| formula | space group | system | method | remark | result |
|---|---|---|---|---|---|
| TaNbWRu | F-43m, No. 216 | (110) face, 9.0 Å thick film | hybrid DFT (HSE06) | - | density of electronic states g(E) within roughly 0.2 eV on either side of the Fermi level 0.584 states/eV per atom |
| NbWTe4 | P-3m1, No. 164 | neutral V(W), supercell size: 48 atoms | HISS | doubtful: the cells may differ in a second way, such as a distortion that only some of them made, so their differences needn't come from the stated change | density of electronic states g(E) within roughly 0.4 eV on either side of the Fermi level 0.417 states/eV per atom |
| CaCu2In | Pmma, No. 51 | - | PBEsol+D3(BJ) | - | theoretical bandgap energy 0.00 eV |
| Mg2LaAs2 | - | (10-11) film, about 10 Å thick (on the ordered crystal's own axes), with Sb for the outermost As | HISS | - | density of electronic states g(E) within roughly 0.2 eV on either side of the Fermi level 0.411 states/eV per atom |